r2SCAN meta-GGA predicts that AlCTi$_{3}$ (space group Pm$\bar{3}$m) has a cell volume per atom of 14 A^3/atom.